{"formula": "amorphous In-Ga oxide (In:Ga = 2:1)", "case": "O atom (bonded to 4 In; 3.16 Å from the defect) at interstitial H (charge -1; as H on metal; nearest metals In at 1.8 Å, In at 2.0 Å, In at 2.1 Å, Ga at 3.2 Å and In at 3.5 Å)", "xc": "r2SCAN meta-GGA", "remark": "not checked against measurements; a learned potential made the glass; usually not the lowest form at this charge; without the cell's charged background, about 0.2 eV higher per unit of positive charge; with the core hole its sign may differ", "initial-state ΔBE(O 1s) vs. the O mean in the defect-free film [eV]": -0.48, "O 1s binding energy shift without final-state effects, relative to the same atom in the absence of the defect [eV]": -0.08}
{"formula": "single Ta adatom at a close-packed step of fcc Co(100)", "xc": "r²SCAN+rVV10", "remark": "this method missed its lab check on barriers; the adatom is metastable, as it's lower once it enters or rearranges the surface", "terrace hopping barrier, upper terrace [eV]": 0.564, "edge-diffusion activation barrier at the lower step edge (hop mechanism) [eV]": 0.313, "step-edge crossing barrier for a downward hop, referenced to the adatom at the upper edge [eV]": 1.179, "step-edge (Ehrlich–Schwoebel) barrier for interlayer hopping, descent saddle minus terrace saddle [eV]": 0.635, "push-out barrier for step descent, from the upper edge [eV]": 0.499, "Ehrlich–Schwöbel barrier via atomic exchange (saddle-point energy at the step minus that on the terrace) [eV]": -0.045}
{"formula": "a-InGaZnO (In:Ga:Zn = 1:3:2)", "case": "Zn atom (bonded to 5 O; 3.61 Å from the defect) at interstitial H (charge -1; as a hydroxyl; nearest metals Zn at 2.3 Å, Zn at 2.4 Å, Ga at 2.6 Å, In at 2.6 Å and In at 3.0 Å)", "xc": "HSE06 on r²SCAN geometries", "remark": "such values missed their lab check; a learned potential made the glass; metals trap two of the electrons, and in HSE06 such forms are almost never as stable as charge +1; the sign means little, as η is near 1", "zinc-67 quadrupolar coupling C_Q [MHz]": 10.9}
{"formula": "diamond cubic silicon", "case": "Pt–Sb complex (PtSi–SbSi), charge 0, spin 1/2, about Cs symmetry, nucleus: Si with 4 Si at 2.35 to 2.37 Å, 3.85 Å from the atom with the most spin, mean of 2 alike", "xc": "r²SCAN on HSE06 geometries", "remark": "the isotropic part lacks core polarization", "Fermi-contact hyperfine coupling a for silicon-29 [MHz]": -40.2, "²⁹Si anisotropic hyperfine parameter b (with A∥ = a + 2b) [MHz]": -4.78}